ωB97M-V//r²SCAN+rVV10 predicts that amorphous Al2O3 with 7.2 F per nm², with adsorbed H2O2 (coverage 0.90 per nm², intact) (remark: not checked against measurements; one small patch, and a learned potential made the glass; the surface is metastable, as it has a lower form; a bond of the surface opens) has a ΔE_ads (negative means binding) of -1.31 eV.
rev-vdW-DF2//r²SCAN+rVV10 gives O2 adsorbed on fluorinated bixbyite Y2O3(111) with 9.3 F per nm² (coverage 0.52 per nm², intact) (remark: not checked against measurements; one of several forms of this termination) a ΔE_ads (negative means binding) of -0.13 eV.
r²SCAN+rVV10//rev-vdW-DF2 gives Sc(Me-amd)3 adsorbed on Al/Sc-terminated Al3Sc(111) precovered with 6.9 H per nm² (2.03 nm² cell, Me-amd: N,N'-dimethylacetamidinate) (remark: the same calculation in rev-vdW-DF2 missed its lab check on clean surfaces; the search may have missed a lower arrangement of the layer) a binding energy to the surface (negative if bound) of -2.00 eV.
rev-vdW-DF2 gives SiHCl3/TaSi2(10-12) (Si-terminated, Si precoverage 7.9 nm⁻²) (1.53 nm² cell) (remark: this method missed its lab check on clean surfaces) a binding energy to the surface (negative if bound) of -0.49 eV.